Computed values

BeSiN2 (space group Pca21) by DFT (r2SCAN) => energy separation to the next conduction band at the CBM 0.78 eV, minimum splitting between the top two valence bands near the VBM 0.00 eV, hole effective mass in the lightest direction 1.40 mₑ, hole effective mass in the heaviest direction 2.46 mₑ, splitting between the spin-up and spin-down valence band maxima 0.00 eV, vertical energy spacing from the valence band edge to the next band below 0.02 eV
weberite-type TaLa3O7 by r2SCAN+rVV10 => energy separation to the next conduction band at the CBM 0.36 eV, minimum splitting between the top two valence bands near the VBM 0.03 eV, hole effective mass in the lightest direction 1.06 mₑ, hole effective mass in the heaviest direction 5.16 mₑ, splitting between the spin-up and spin-down valence band maxima 0.00 eV, vertical energy spacing from the valence band edge to the next band below 0.21 eV
tetragonal ScSbO4 (space group I41/a) by r2SCAN+rVV10 => energy separation to the next conduction band at the CBM 1.04 eV, minimum splitting between the top two valence bands near the VBM 0.42 eV, hole effective mass in the lightest direction 1.82 mₑ, hole effective mass in the heaviest direction 1.89 mₑ, splitting between the spin-up and spin-down valence band maxima 0.00 eV, vertical energy spacing from the valence band edge to the next band below 0.51 eV
MgZnO2 (space group Pmmn) by DFT (r2SCAN) => energy separation to the next conduction band at the CBM 3.52 eV, minimum splitting between the top two valence bands near the VBM 0.00 eV, hole effective mass in the lightest direction 0.71 mₑ, hole effective mass in the heaviest direction 6.24 mₑ, splitting between the spin-up and spin-down valence band maxima 0.00 eV, vertical energy spacing from the valence band edge to the next band below 0.25 eV
hexagonal barium metasilicate (space group P63/mmc) by DFT (r2SCAN) => energy separation to the next conduction band at the CBM 0.00 eV, minimum splitting between the top two valence bands near the VBM 0.63 eV, hole effective mass in the lightest direction 2.16 mₑ, hole effective mass in the heaviest direction 3.97 mₑ, splitting between the spin-up and spin-down valence band maxima 0.00 eV, vertical energy spacing from the valence band edge to the next band below 0.79 eV
trigonal RuTiBiO6 (space group P312) by r2SCAN+rVV10 => energy separation to the next conduction band at the CBM 0.23 eV, minimum splitting between the top two valence bands near the VBM 0.53 eV, hole effective mass in the lightest direction 0.61 mₑ, hole effective mass in the heaviest direction 0.62 mₑ, splitting between the spin-up and spin-down valence band maxima 0.00 eV, vertical energy spacing from the valence band edge to the next band below 0.65 eV
rhombohedral GeAs2O7 (space group R-3c) by r2SCAN+rVV10 => energy separation to the next conduction band at the CBM 1.51 eV, minimum splitting between the top two valence bands near the VBM 0.00 eV, hole effective mass in the lightest direction 4.81 mₑ, hole effective mass in the heaviest direction 5.36 mₑ, splitting between the spin-up and spin-down valence band maxima 0.00 eV, vertical energy spacing from the valence band edge to the next band below 0.00 eV
GaO(OH) (space group P63mc) by r2SCAN+rVV10 => energy separation to the next conduction band at the CBM 2.14 eV, minimum splitting between the top two valence bands near the VBM 0.00 eV, hole effective mass in the lightest direction 3.02 mₑ, hole effective mass in the heaviest direction 3.59 mₑ, splitting between the spin-up and spin-down valence band maxima 0.00 eV, vertical energy spacing from the valence band edge to the next band below 0.45 eV
Ba4Mn4MoO3(PO4)(P2O7)3 (space group P1) by r2SCAN+U => energy separation to the next conduction band at the CBM 0.53 eV, minimum interband spacing to the next-higher band over near-edge electron states 0.53 eV, energy of the lowest opposite-spin conduction state above the conduction band minimum 0.00 eV, vertical energy spacing from the valence band edge to the next band below 0.51 eV, minimum splitting between the top two valence bands near the VBM 0.50 eV, splitting between the spin-up and spin-down valence band maxima 0.00 eV
orthorhombic NbAgKCsS4 (space group Fdd2) by r2SCAN+rVV10 => energy separation to the next conduction band at the CBM 0.19 eV, minimum splitting between the top two valence bands near the VBM 0.00 eV, hole effective mass in the lightest direction 1.22 mₑ, splitting between the spin-up and spin-down valence band maxima 0.00 eV, vertical energy spacing from the valence band edge to the next band below 0.07 eV
CaC2-III (space group C2/m) by DFT (r2SCAN) => energy separation to the next conduction band at the CBM 2.22 eV, minimum splitting between the top two valence bands near the VBM 0.12 eV, hole effective mass in the lightest direction 2.52 mₑ, hole effective mass in the heaviest direction 8.70 mₑ, splitting between the spin-up and spin-down valence band maxima 0.00 eV, vertical energy spacing from the valence band edge to the next band below 0.27 eV
monoclinic BiSr4O7 (space group P21) by r2SCAN+rVV10 => energy separation to the next conduction band at the CBM 0.21 eV, minimum splitting between the top two valence bands near the VBM 0.00 eV, hole effective mass in the lightest direction 2.97 mₑ, hole effective mass in the heaviest direction 13.45 mₑ, splitting between the spin-up and spin-down valence band maxima 0.05 eV, vertical energy spacing from the valence band edge to the next band below 0.06 eV